amorphous HfO2 with 6.7 OH per nm², reaction O-H* + BuCN → O-(BuCN·H)* (BuCN = pentanenitrile), 1.19 nm² cell, gas at 10 Pa; transition-state theory on rev-vdW-DF2//r²SCAN+rVV10 (remark: this method missed its lab check on sticking probabilities; one patch of a glass that a learned potential made); Arrhenius activation energy for reaction from the adsorbed state (250 °C) 1.22 eV; log10 of the forward rate constant from the adsorbed state (s⁻¹) at 250 °C -1.2; decadic logarithm of the reverse reaction rate constant, k in s⁻¹, at 250 °C 1.0; log10 of the forward rate per site in s⁻¹ at 250 °C, ignoring the reverse reaction -6.3
the gas-phase abstraction RhCl3 + SiH3 → RhCl2 + SiH3Cl; transition-state theory with Eckart tunneling on ωB97M-V//ωB97X-D3(BJ) (remark: not checked against measurements; in ωB97M-V at 300 °C it's limited by collisions, so only an upper bound; a ground state's spin is unsure; needs a change of spin, so may be far slower; overstated, as the saddle lies below the reactants); log10 of the reaction probability per collision (100 °C, doublet path, high-pressure limit) 0.0; log10 of the reaction probability per collision (200 °C, doublet path, high-pressure limit) 0.0; log10 of the reaction probability per collision (300 °C, doublet path, high-pressure limit) 0.0; log10 of the reaction probability per collision (400 °C, doublet path, high-pressure limit) 0.0
the aqueous cleavage of the Mo-O bond of MoO2(OH)-OMoO2OH (a cluster model of MoO3) by NH3, 3 further explicit waters, etchant at 1 mol/L, a path on which the metal first binds the new group; LC-ωPBE-D3(BJ)/SMD//B3LYP-D4 (remark: this method missed its lab check; the metal has fewer neighbors than in many solids, so may react far more easily than its film; the metal may hold too few waters; ωB97M-V's barriers on metals are below measured ones; forms with a further bridge, which can be much lower, were left out); Gibbs free energy of activation ΔG‡ at 25 °C for the greatest climb from the reactants or any previously reached minimum 71.8 kJ/mol; per-bond log10 TST rate (rate in s⁻¹) for 1 M etchant at T = 25 °C 0.2
wurtzite ZnO with Be on 8.33% of the cation sites, (0001) film at +2% biaxial strain, one quasi-random Zn44Be4O48 cell; PBEsol (remark: not checked against measurements); ε⊥^S (static, E ⊥ c) 10.16; static dielectric constant along c at fixed strain 11.03
Er-doped layered hexagonal AlN (16.7% of cation sites, layers held flat), 0 GPa, Al40Er8N48 quasirandom supercell, single configuration; r²SCAN+rVV10; V/N_cation 21.71 Å3; axial ratio 1.285
supported Rh_4 cluster on bare ZrN(100), most stable cluster geometry obtained, surface reaction not included; RPBE (remark: the same calculation in r2SCAN+rVV10 missed its lab check; the program warned about an electronic state); binding energy per atom relative to isolated adatoms (positive = bound) 0.35 eV; detachment energy of one atom to an isolated adatom 0.58 eV; formation energy per atom relative to the bulk metal 0.70 eV; Eb/n relative to isolated gas-phase atoms (positive = bound) 4.28 eV; reaction energy for dissociation into adsorbed fragments of 2 and 2 atoms 0.51 eV
a-Al2O3/a-InGa3Zn2O8 stack, Zn atom (bonded to 4 O at 1.91 to 2.12 Å; 4.7 Å into the amorphous InGa3Zn2O8 from the interface) in a stack; HSE06 (remark: one small model of the interface); q_Zn (IAO, ground state) 1.53 e
reaction Al(C2H5)(acac)* → Al(acac)* + C2H5* on Al/Co-terminated CoAl(110), acac: acetylacetonate; optB88-vdW//rev-vdW-DF2 (remark: this method puts whole depositions too far uphill; the program warned about an electronic state); ΔrE for separately adsorbed species 0.30 eV